Crystal  Symmetry  Case  Method  Near-Fermi-level density of states (DOS, window half-width ≈ 0.2 eV) [states/eV per atom]
TaNb2(001)  I4/mmm  9.8 Å thick film  r2SCAN+SOC  0.909